Formula	Symmetry	Theory	Mean distance from Au to its 5 nearest neighbours [Å]
YAuS₂	P2/m	r2SCAN meta-GGA	2.713